rhombohedral Y₂Rh₃Au (R-3m, #166), nickel-for-gold substitution, 1-in-4 replacement by r²SCAN -> lattice constant a 5.382 Å, lattice constant c 12.87 Å, mean distance from the doped site to its 6 nearest neighbours 2.558 Å, change in volume per atom -1.760 %
HfS₂Br₂, free-standing 2D crystal by HSE06 -> lattice constant a 6.767 Å, lattice constant b 11.97 Å, height between the outermost atoms 3.937 Å
orthorhombic LaPtPd₄ (Cmmm, #65) by r²SCAN -> lattice constant a 5.350 Å, lattice constant b 9.272 Å, lattice constant c 4.463 Å, density 11.40 g/cm³, mean distance to the nearest neighbour 2.750 Å, mean distance from Pd to its 8 nearest neighbours 2.749 Å
orthorhombic InAl₃PSb₃ (Pmm2, #25) by r²SCAN -> lattice constant a 4.305 Å, lattice constant b 4.308 Å, lattice constant c 12.19 Å
trigonal ZrTi₂N₃ (P-3m1, #164), phosphorus-for-nitrogen substitution (site 2 of 4), 1-in-24 replacement by r²SCAN -> lattice constant a 3.108 Å, lattice constant c 15.20 Å, mean distance from the doped site to its 6 nearest neighbours 2.330 Å, change in volume per atom 2.420 %
triclinic ScHf₅N₅ (P-1, #2), sulfur-for-nitrogen substitution (site 1 of 3), 1-in-15 replacement by r²SCAN -> lattice constant a 4.573 Å, lattice constant b 5.597 Å, lattice constant c 6.408 Å, mean distance from the doped site to its 6 nearest neighbours 2.434 Å, change in volume per atom 2.844 %
ordered GaTe₀.₅S₀.₅, free-standing 2D crystal by r²SCAN -> lattice constant a 3.871 Å, lattice constant b 6.621 Å, height between the outermost atoms 5.176 Å
rhombohedral MnFe₃Ni (R3m, #160) by PBEsol (remark: doubtful) -> lattice constant a 2.424 Å, lattice constant c 30.00 Å, density 9.177 g/cm³, mean distance to the nearest neighbour 2.398 Å, mean distance from Ni to its 12 nearest neighbours 2.452 Å